DFT results

Calculations on InSiP [R3m] with DFT-r2SCAN yield a formation energy from the elements of -0.19 eV/atom.
Calculations on Nb3Ru4Cu [I4/mmm] with DFT (LDA) (remark: doubtful: it includes the strain energy of another functional's geometry) yield a formation energy from the elements of -0.20 eV/atom.